{"compound": "orthorhombic yttrium copper silicide (Y2CuSi3)", "space_group": "No. 69", "method": "r²SCAN", "colour CIELAB (L*)": 79, "colour CIELAB (a*)": -3, "colour CIELAB (b*)": 11, "colour CIELAB (C*)": 11}
{"compound": "tetragonal Ti-Ta-Ir compound Ti2Ta2Ir", "space_group": "No. 139", "method": "r²SCAN", "colour CIELAB (L*)": 80, "colour CIELAB (a*)": 1, "colour CIELAB (b*)": 6, "colour CIELAB (C*)": 6}
{"compound": "orthorhombic Ba-Mg-Cu compound BaMg4Cu", "space_group": "No. 51", "method": "r²SCAN", "colour CIELAB (L*)": 86, "colour CIELAB (a*)": 0.00, "colour CIELAB (b*)": 0.00, "colour CIELAB (C*)": 0.00}
{"compound": "rhombohedral Sc-Pt-Cu compound Sc4PtCu3", "space_group": "No. 166", "method": "r²SCAN", "colour CIELAB (L*)": 70, "colour CIELAB (a*)": 8, "colour CIELAB (b*)": 20, "colour CIELAB (C*)": 21}
{"compound": "hexagonal barium gold phosphide (BaAuP)", "space_group": "No. 194", "method": "r²SCAN+rVV10", "colour CIELAB (L*)": 72, "colour CIELAB (a*)": -7, "colour CIELAB (b*)": 7, "colour CIELAB (C*)": 10}
{"compound": "tetragonal lanthanum palladium aluminum silicide (La2Pd4Al3Si)", "space_group": "No. 115", "method": "r²SCAN", "colour CIELAB (L*)": 80, "colour CIELAB (a*)": 0.00, "colour CIELAB (b*)": 8, "colour CIELAB (C*)": 8}
{"compound": "cubic lithium cobalt germanide (LiCo2Ge)", "space_group": "No. 225", "method": "r²SCAN", "colour CIELAB (L*)": 79, "colour CIELAB (a*)": 2, "colour CIELAB (b*)": 9, "colour CIELAB (C*)": 9}
{"compound": "tetragonal SnIrNiLaP", "space_group": "No. 129", "method": "r²SCAN", "colour CIELAB (L*)": 73, "colour CIELAB (a*)": 3, "colour CIELAB (b*)": -3, "colour CIELAB (C*)": 4}
{"compound": "monoclinic Sc-Ni compound Sc4Ni3", "space_group": "No. 12", "method": "r²SCAN", "colour CIELAB (L*)": 75, "colour CIELAB (a*)": -1, "colour CIELAB (b*)": 5, "colour CIELAB (C*)": 5}
{"compound": "tetragonal Hf-Zn-Al compound Hf2Zn2Al", "space_group": "No. 127", "method": "r²SCAN", "colour CIELAB (L*)": 78, "colour CIELAB (a*)": 2, "colour CIELAB (b*)": -1, "colour CIELAB (C*)": 2}
{"compound": "tetragonal Ca-Sc-Ag compound CaScAg2", "space_group": "No. 123", "method": "r²SCAN", "colour CIELAB (L*)": 77, "colour CIELAB (a*)": -1, "colour CIELAB (b*)": 9, "colour CIELAB (C*)": 9}
{"compound": "tetragonal Nb-Mo-Ru compound Nb5Mo4Ru", "space_group": "No. 123", "method": "r²SCAN", "colour CIELAB (L*)": 81, "colour CIELAB (a*)": 2, "colour CIELAB (b*)": 3, "colour CIELAB (C*)": 3}
{"compound": "Mg4Ag3Bi", "space_group": "R-3m", "method": "r²SCAN", "colour CIELAB (L*)": 87, "colour CIELAB (a*)": -2, "colour CIELAB (b*)": 0.00, "colour CIELAB (C*)": 2}
{"compound": "BaPt2Sn2", "space_group": "C2/m", "method": "r²SCAN", "colour CIELAB (L*)": 75, "colour CIELAB (a*)": 5, "colour CIELAB (b*)": 12, "colour CIELAB (C*)": 13}
{"compound": "cubic Hf-Ru-Al compound HfRuAl3", "space_group": "No. 221", "method": "r²SCAN", "colour CIELAB (L*)": 76, "colour CIELAB (a*)": 2, "colour CIELAB (b*)": 3, "colour CIELAB (C*)": 4}
{"compound": "hexagonal strontium palladium antimonide (SrPd6Sb4)", "space_group": "No. 187", "method": "r²SCAN", "colour CIELAB (L*)": 75, "colour CIELAB (a*)": 4, "colour CIELAB (b*)": 12, "colour CIELAB (C*)": 12}
{"compound": "monoclinic Rh-Ir-Pt compound Rh4Ir5Pt", "space_group": "No. 12", "method": "r²SCAN", "colour CIELAB (L*)": 91, "colour CIELAB (a*)": -1, "colour CIELAB (b*)": 1, "colour CIELAB (C*)": 1}
{"compound": "tetragonal strontium scandium iridium germanide (Sr2ScIr4Ge3)", "space_group": "No. 115", "method": "r²SCAN", "colour CIELAB (L*)": 71, "colour CIELAB (a*)": 4, "colour CIELAB (b*)": -2, "colour CIELAB (C*)": 4}
{"compound": "YPdCuSn", "space_group": "F-43m", "method": "r²SCAN", "colour CIELAB (L*)": 82, "colour CIELAB (a*)": -2, "colour CIELAB (b*)": 21, "colour CIELAB (C*)": 22}
{"compound": "Ca2NiPt3Al4", "space_group": "P-4m2", "method": "r²SCAN", "colour CIELAB (L*)": 84, "colour CIELAB (a*)": -2, "colour CIELAB (b*)": 3, "colour CIELAB (C*)": 4}
{"compound": "tetragonal Mg-Zr-Cu compound MgZr4Cu", "space_group": "No. 123", "method": "r²SCAN", "colour CIELAB (L*)": 80, "colour CIELAB (a*)": 3, "colour CIELAB (b*)": -2, "colour CIELAB (C*)": 3}
{"compound": "trigonal lanthanum scandium platinum silicide (LaScPt2Si2)", "space_group": "No. 164", "method": "r²SCAN", "colour CIELAB (L*)": 72, "colour CIELAB (a*)": -3, "colour CIELAB (b*)": 2, "colour CIELAB (C*)": 4}
{"compound": "BaAu", "space_group": "Fm-3m", "method": "r²SCAN", "colour CIELAB (L*)": 97, "colour CIELAB (a*)": -18, "colour CIELAB (b*)": 20, "colour CIELAB (C*)": 27}
{"compound": "rhombohedral Ti-Pd-Au compound Ti2Pd3Au3", "space_group": "No. 155", "method": "r²SCAN", "colour CIELAB (L*)": 74, "colour CIELAB (a*)": 2, "colour CIELAB (b*)": -7, "colour CIELAB (C*)": 7}
{"compound": "orthorhombic La-Ni-Cu compound La3Ni2Cu3", "space_group": "No. 63", "method": "r²SCAN", "colour CIELAB (L*)": 80, "colour CIELAB (a*)": 0.00, "colour CIELAB (b*)": 2, "colour CIELAB (C*)": 2}
{"compound": "Rh5Be7", "space_group": "Immm", "method": "r²SCAN", "colour CIELAB (L*)": 77, "colour CIELAB (a*)": -1, "colour CIELAB (b*)": 0.00, "colour CIELAB (C*)": 1}
{"compound": "SrMg6In6", "space_group": "Immm", "method": "r²SCAN", "colour CIELAB (L*)": 90, "colour CIELAB (a*)": 0.00, "colour CIELAB (b*)": -1, "colour CIELAB (C*)": 1}
{"compound": "orthorhombic Ca-Mg-Rh compound CaMgRh", "space_group": "No. 74", "method": "r²SCAN", "colour CIELAB (L*)": 78, "colour CIELAB (a*)": 0.00, "colour CIELAB (b*)": 2, "colour CIELAB (C*)": 3}
{"compound": "tetragonal barium tantalum arsenide (BaTa2As2)", "space_group": "No. 139", "method": "r²SCAN", "colour CIELAB (L*)": 66, "colour CIELAB (a*)": 4, "colour CIELAB (b*)": -4, "colour CIELAB (C*)": 6}
{"compound": "cubic lithium rhodium hydride (LiRhH3)", "space_group": "No. 221", "method": "r²SCAN", "colour CIELAB (L*)": 72, "colour CIELAB (a*)": 16, "colour CIELAB (b*)": -7, "colour CIELAB (C*)": 17}
{"compound": "SrCa3Mg3", "space_group": "Cmmm", "method": "r²SCAN", "colour CIELAB (L*)": 82, "colour CIELAB (a*)": 4, "colour CIELAB (b*)": 8, "colour CIELAB (C*)": 9}
{"compound": "tetragonal La-Ru-Ir-Ga compound LaRuIrGa2", "space_group": "No. 119", "method": "r²SCAN", "colour CIELAB (L*)": 78, "colour CIELAB (a*)": -1, "colour CIELAB (b*)": 8, "colour CIELAB (C*)": 8}